DFT results

[PBEsol+D3] cubic MgPb3O4 in No. 215 (remark: without LO-TO splitting): highest zone-center phonon = 443 cm⁻¹
[PET-OMat-S (machine-learned potential)] tetragonal PdNi2Al in No. 123, pressurized to 7.5 GPa (remark: without LO-TO splitting): highest zone-center phonon = 326 cm⁻¹
[WC] trigonal CaCdO2 in No. 152 (remark: without LO-TO splitting): highest zone-center phonon = 516 cm⁻¹
[PET-OMat-S (machine-learned potential)] monoclinic NiPtAg2O4 in No. 10, uniaxial ε_[010] = +3%, ε⊥ = 0 (remark: without LO-TO splitting): highest zone-center phonon = 594 cm⁻¹